{"compound": "AlAg2InO4", "space_group": "P-3m1", "method": "PBEsol", "calculated smallest direct gap [eV]": 1.510}
{"compound": "HgCd3Te4", "space_group": "I-42m", "method": "HSE06", "calculated smallest direct gap [eV]": 1.086, "measured": "Cd0.75Hg0.25Te (alloy, F-43m): optical gap = 1.03 eV (film, electrodeposited, annealed at 300 C, optical absorption)"}